Calculated properties

PBEsol gives a 2D sheet of NiO (using the SnO cell parameters) a calculated energy band gap of 0.00 eV.
vdW-DF2 gives AuBi3In3 (space group I4mm) a calculated energy band gap of 0.00 eV.
r²SCAN gives O4PdRe (space group P21/c) a calculated energy band gap of 0.00 eV.
HISS gives HfZrAsP (space group P-6m2) a calculated energy band gap of 0.00 eV.
HSE06 predicts that GeHgTe (space group C2/m) (at 0.5 GPa) has a calculated energy band gap of 0.00 eV.
HSE06 gives A15 GeV3 (space group Pm-3n) (uniaxially strained by +3% along [110], zero transverse strain) a calculated energy band gap of 0.00 eV. As measured, unstrained GeV3 (A15, Pm-3n) has a band gap of 0 eV (a metal, no gap).
PBEsol gives As6GaIn7P2 (space group Pmm2) ((001) biaxial strain, ε = -1%) a calculated energy band gap of 0.00 eV.
GAM predicts that In5GaN2As4 (space group Cm) (-3% biaxial strain in the (010) plane, other dimensions held) has a calculated energy band gap of 0.00 eV.
rSCAN gives NbO6VZn (space group Cm) (+2% uniaxial strain parallel to [100]) a calculated energy band gap of 2.77 eV.
r2SCANh predicts that NbO5V (space group Cc) (+3% uniaxial strain parallel to [010]) has a calculated energy band gap of 3.13 eV.
r²SCAN gives C2Ge3Si3 (space group Pm) a calculated energy band gap of 0.00 eV.
evGW0@PBEsol predicts that GeO2 (space group C2/m) has a calculated energy band gap of 4.66 eV. In the lab, GeO2 (rutile, P42/mnm) shows a band gap of 4.68 eV.
evGW0@r2SCAN gives F6MgTi (space group R-3) a calculated energy band gap of 10.04 eV.
AM05 gives Cd4MgS4Te (space group R3m) (uniaxially strained by +2.4% along [0001], zero transverse strain) a calculated energy band gap of 0.00 eV.
r²SCAN gives PdSe2 (space group Pa-3) (at 15 GPa) a calculated energy band gap of 0.00 eV. When PdSe2 (distorted pyrite-type orthorhombic, Pbca) at ambient pressure is measured, the band gap is 0.4 eV.
HSE06 gives KO3Ru (space group R-3) a calculated energy band gap of 0.00 eV.
PBEsol gives Zr3Mo13 (space group Amm2) a calculated energy band gap of 0.00 eV.
B3PW91 predicts that C2H8ClN5O (space group P-1) (at 6 GPa) has a calculated energy band gap of 5.87 eV.
HSE06 predicts that FeIr2PdTi2Tl2 (space group P-4m2) has a calculated energy band gap of 0.00 eV.
HSE06+D3(BJ) gives S8Sn2TiV (space group P-3m1) ((0001) biaxial strain, ε = -1.2%) (remark: doubtful) a calculated energy band gap of 0.35 eV.
QSGW gives Al5As4Bi (space group I-4) a calculated energy band gap of 2.01 eV.
WC gives AuFeHfSi2 (space group I-4m2) a calculated energy band gap of 0.00 eV.
HSE06+D3(BJ) gives PdV2S2Se4 (space group C2/m) a calculated energy band gap of 0.00 eV.
rMS-RPBEl gives Sc2S2Se (space group R-3m) a calculated energy band gap of 2.03 eV.